First-principles data

We ran DFT-PBE on the bismuth oxyselenide (101) surface (space group I4/mmm, #139) (3.7 Å thin film) and found that its theoretical smallest valence-to-conduction band gap at the same k-point is 2.055 eV.
When the (100) surface of SrPdCdGa2 (space group P4/nmm) (6.6 Å film) is calculated with PET-OMat-S (machine-learned potential), the surface energy is 0.7 J/m2.
We ran DFT-r2SCAN on Cd7Ag (space group Fm-3m, #225) and found that its electronic density of states near the Fermi level (within about 0.4 eV) is 0.350 states/eV per atom.
We ran DFT-PBE on a neutral calcium-on-magnesium antisite defect in CaMg2As2 (space group P-3m1, #164) (supercell size: 30 atoms) and found that its average displacement of first-nearest-neighbor atoms away from the defect site is 0.114 Å and its maximum displacement of a host atom from its unrelaxed position is 0.128 Å.
When a neutral vacancy on the titanium sublattice in Ti2MnCo (space group Fm-3m, #225) (32-site supercell, all Δμ = 0 relative to the elemental phases) is calculated with DFT-PBEsol, the formation energy is 4.1 eV.
We ran DFT-PBEsol on MgMnMo2N4 (space group P-3m1, #164) and found that its electronic density of states near the Fermi level (within about 0.4 eV) is 0.292 states/eV per atom, its spin polarisation near the Fermi level is -0.30 % and its highest spin moment of any atom is 1.699 μ_B.
When a neutral vacancy on the arsenic sublattice in Li2Zn2PAs (space group R3m, #160) (in-plane biaxial strain of +1.2%, (0001) orientation (pseudocubic {111}), 24-atom simulation cell, elemental phases as reference) is calculated with PET-OMat-S (machine-learned potential), the formation energy is 2.7 eV.
We ran PBE+rVV10L on the (010) surface of RbYCdAs2 (space group Cmc21) (22.5 Å film) and found that its electron affinity (EA) is 3.2 eV.
We ran DFT-PBE on B2 ruthenium monoaluminide and found that its electronic density of states near the Fermi level (within about 0.4 eV) is 0.726 states/eV per atom.
When Ca2TiSnO6 (space group P4/mmm, #123) is calculated with DFT (LDA), the theoretical band gap is 2.9 eV.
When potassium aurate(III) (space group P21/c, #14) is calculated with DFT-HSE06, the theoretical band gap is 2.5 eV.
When CaH2GeO4 (space group I-42d) is calculated with LAK (remark: doubtful: it includes the strain energy of another functional's geometry), the E_f is -2.0 eV/atom.